Calculated properties

[r2SCAN+rVV10] Si(100)-(2×1) passivated with one H per dimer atom (two per dimer), etch step H2O2(g) → H2O (near the surface, with no covalent bond to it) + O (on its neighbour Si), with the surface's Si-Si parted (the first reaction of H2O2 near the C-Si dimer bond of (*Si)2(*SiH)CH; C in place of the reacting Si atom), 1.18 nm² cell (remark: this method missed its lab check on barriers; another bond may react more easily): activation barrier (from the adsorbed state) = 0.56 eV, transition-state energy (relative to the separated reactants) = 0.17 eV, reverse barrier = 2.37 eV, overall barrier (largest rise from any state to a later one) = 0.56 eV
[r2SCAN+rVV10] amorphous HfO2 with 6.7 OH per nm², reaction O-H* + HfCp2Cl2 → O-Hf(C5H5)Cl2* + CpH (HfCp2Cl2 = dichlorobis(cyclopentadienyl)hafnium), 1.19 nm² cell (remark: this method missed its lab check on barriers; one patch of a glass that a learned potential made): activation barrier (from the adsorbed state) = 0.63 eV, transition-state energy (relative to the separated reactants) = -0.71 eV
[HSE06-D3(BJ)//r2SCAN+rVV10] amorphous Si2N2O terminated with 1.7 NH2, 3.4 OH and 3.4 NH groups per nm², etch step (*NH)2(*O)Si(OH) + HF(g) → (*NH)2SiF(OH) + *OH (HF breaking the Si-O back bond, with a neighbouring group of the surface as the proton's relay), at the Si that starts bonded to O at 1.62, O at 1.66, N at 1.70 and N at 1.73 Å, whose 1.66 Å bond breaks, 1.18 nm² cell (remark: r2SCAN+rVV10 missed its lab check on barriers; a higher saddle may lie on the way; its edge-sharing tetrahedra may be unusually reactive; one patch of a glass that a learned potential made; one site of one small amorphous model; the saddle covers only a later part of the step; the surface is metastable, as it has a lower form): activation barrier (from the adsorbed state) = 2.43 eV, transition-state energy (relative to the separated reactants) = 1.96 eV
[ωB97M-V//r2SCAN+rVV10] amorphous SiO2 with 4.1 OH per nm², reaction O-H* + B2H6 → O-BH2* + BH3* + H2 (with further changes of bonds), 1.45 nm² cell (remark: r2SCAN+rVV10 missed its lab check on barriers; one patch of a glass that a learned potential made; other bonds change too; the slab has a lower form): activation barrier (from the adsorbed state) = 0.98 eV, transition-state energy (relative to the separated reactants) = 0.56 eV